Formula	Space group	Method	Computed band gap [eV]
CoRuF6	R-3	HSE06	2.39
Bi2OSe2	#36	HSE06	1.59
RaPdPoO6	#149	HSE06	2.97
SrAg2SnSe3S	#1	HSE06	0.72
Fr3MoF6	#225	HSE06	3.07
BaAg2Au4	#139	HSE06	0.00
Sn2As2Te5	#164	HSE06	0.29
Li8GeO6	#185	HSE06	5.50